Calculated properties

compound	symmetry	case	method	remark	density-of-states mass of the holes by G0W0 [mₑ]
Mg7In8SnSe16S4	P3m1	start: HSE06, carriers: holes	G0W0@HSE06, with spin-orbit coupling where it matters, at 300 K	-	1.31
Ba2Ho(BO3)2Cl	P21/m	start: r²SCAN, carriers: holes	G0W0@r2SCAN, with spin-orbit coupling where it matters, at 300 K	without spin-orbit coupling	3.51